Calculated properties

We ran r²SCAN+rVV10 on monoclinic Cl6NaRb2Y in No. 14 and found that its cell volume per atom is 28.9 Å3/atom.